First-principles data

Formula, Space group, System, observed, Theory, Remark, Result
LiMn₂Al₈, Cm, -, -, r²SCAN, -, formation enthalpy -0.16 eV atom⁻¹
AuCd₅, P6̄2m, -, -, r²SCAN, -, net magnetization 0.00 μ_B/atom
Ta, Im-3m, no spin, "Ta (Im-3m): density 16600 kg/m³, or 16.6 g/cm³ (at STP), cohesive energy 8.1 eV per atom (0 K)", r²SCAN, -, ρ 16.65 g/cc; atomization energy per atom 7.96 eV atom⁻¹; N(EF) 1.226 per eV per atom
Fe₂Si(0001) surface, P3̄m1, -, -, r²SCAN, "on (0001), next to Fe", "Ea(NH₃* dissociation, r2SCAN) 1.45 eV; dissociative adsorption barrier of gas-phase NH₃ (r2SCAN) 0.40 eV; r2SCAN dissociative adsorption energy of NH₃ (adjacent fragments) -0.29 eV; ETS(NH₃ dissociation, r²SCAN) 0.404 eV"